Sr2IrO4 (I41/acd) | r²SCAN | reflectance at a wavelength of 450 nm: 25 % | reflectance at a wavelength of 550 nm: 23 % | reflectance at a wavelength of 633 nm: 19 % | reflectance at a wavelength of 650 nm: 18 %
NiRhSc2 (P4/mmm, No. 123) | r²SCAN | reflectance at a wavelength of 450 nm: 31 % | reflectance at a wavelength of 550 nm: 36 % | reflectance at a wavelength of 633 nm: 50 % | reflectance at a wavelength of 650 nm: 52 %
AsBaNi (P213, No. 198) | r²SCAN | reflectance at a wavelength of 450 nm: 36 % | reflectance at a wavelength of 550 nm: 37 % | reflectance at a wavelength of 633 nm: 46 % | reflectance at a wavelength of 650 nm: 46 %
ThSi2-type YSi2 (I41/amd) | r²SCAN | reflectance at a wavelength of 450 nm: 55 % | reflectance at a wavelength of 550 nm: 64 % | reflectance at a wavelength of 633 nm: 66 % | reflectance at a wavelength of 650 nm: 67 %
Ca2CuGe4Ni3 (P-4m2, No. 115) | r²SCAN | reflectance at a wavelength of 450 nm: 41 % | reflectance at a wavelength of 550 nm: 54 % | reflectance at a wavelength of 633 nm: 62 % | reflectance at a wavelength of 650 nm: 63 %
RhPtAuIn (F-43m) | r²SCAN | reflectance at a wavelength of 450 nm: 53 % | reflectance at a wavelength of 550 nm: 51 % | reflectance at a wavelength of 633 nm: 56 % | reflectance at a wavelength of 650 nm: 56 %
AsRuTa (Pnma, No. 62) | r²SCAN | reflectance at a wavelength of 450 nm: 52 % | reflectance at a wavelength of 550 nm: 55 % | reflectance at a wavelength of 633 nm: 55 % | reflectance at a wavelength of 650 nm: 55 %
CaPtBi2 (P4/nmm) | r2SCAN+rVV10 | reflectance at a wavelength of 450 nm: 47 % | reflectance at a wavelength of 550 nm: 67 % | reflectance at a wavelength of 633 nm: 71 % | reflectance at a wavelength of 650 nm: 71 %
Ge4LaPt4Y (P4mm, No. 99) | r²SCAN | reflectance at a wavelength of 450 nm: 40 % | reflectance at a wavelength of 550 nm: 42 % | reflectance at a wavelength of 633 nm: 55 % | reflectance at a wavelength of 650 nm: 55 %
CrRhTaTi (P4mm, No. 99) | r²SCAN | reflectance at a wavelength of 450 nm: 52 % | reflectance at a wavelength of 550 nm: 60 % | reflectance at a wavelength of 633 nm: 59 % | reflectance at a wavelength of 650 nm: 58 %
Sc2ZrZn6 (P6/mmm) | r²SCAN | reflectance at a wavelength of 450 nm: 42 % | reflectance at a wavelength of 550 nm: 45 % | reflectance at a wavelength of 633 nm: 53 % | reflectance at a wavelength of 650 nm: 54 %
B2CY (Pbam, No. 55) | r²SCAN | reflectance at a wavelength of 450 nm: 28 % | reflectance at a wavelength of 550 nm: 32 % | reflectance at a wavelength of 633 nm: 40 % | reflectance at a wavelength of 650 nm: 41 %